When a (110) slab of L10 PdPt in No. 123 (thickness t = 9.7 Å) is calculated with r²SCAN, the mean density of states in a window of roughly ±0.2 eV centred on E<sub>F</sub> is 1.648 states/eV per atom. We ran PBEsol on a (11-20) slab of rhombohedral copper indium diselenide in No. 160 (thickness t = 8.2 Å) and found that its calculated E<sub>g</sub> (direct) is 0.329 eV. In the lab, bulk CuInSe2 (I-42d) shows a band gap of 1.04 eV (298 K). When an isolated sheet of trigonal In<sub>2</sub>SeS in No. 156 (thickness of 4 layers) is calculated with HSE06@PBE (remark: doubtful), the ionization potential is 5.86 eV. We ran r²SCAN on zinc-blende CdS in F-43m and found that its electron effective mass is 0.15 m₀. As measured, CdS (phase not stated) has an electron mass of 0.21 m_e (weighted average over directions).